DFT results

CaSc3Au4 (space group R-3m) was studied in r²SCAN, where its Ca 3d PDOS at E_F (states/eV/Ca atom) equals 0.39, its Sc 3d PDOS at E_F (states/eV/Sc atom) equals 0.72 and its Au 5d PDOS at E_F (states/eV/Au atom) equals 0.077.
Within r2SCAN+rVV10, PtSnTe4 (space group P2/m) is found to have a Pt 5d PDOS at E_F (states/eV/Pt atom) of 0.17, a Sn 5s PDOS at E_F (states/eV/Sn atom) of 0.13, a Sn 5p PDOS at E_F (states/eV/Sn atom) of 0.050, a Te 5s PDOS at E_F (states/eV/Te atom) of 0.012 and a Te 5p PDOS at E_F (states/eV/Te atom) of 0.24.
YVSb3 (space group Pbcm) was studied in r²SCAN, where its Y 4d PDOS at E_F (states/eV/Y atom) equals 0.20, its V 3d PDOS at E_F (states/eV/V atom) equals 0.73, its Sb 5s PDOS at E_F (states/eV/Sb atom) equals 0.024 and its Sb 5p PDOS at E_F (states/eV/Sb atom) equals 0.22.
La2CuCdAs2O2 (space group P-4m2) was studied in r²SCAN, where its O 2p PDOS at E_F (states/eV/O atom) equals 0.024.